Crystal, Symmetry, Theory, Density of states within about 0.4 eV of the Fermi level [states/eV per atom]
Ir, "Cmcm, #63", TM, 1.207
ordered Ba3In0.5Ga0.5O5, "I-42m, #121", LAK, 1.085